Within rev-vdW-DF2, Al(Me-amd)(CH3)2 adsorbed on Al-terminated NiAl(100) (Me-amd: N,N'-dimethylacetamidinate) (remark: some starts fell apart, so it may be short-lived) is found to have an intra-adsorbate C–C bond length of 1.53 Å.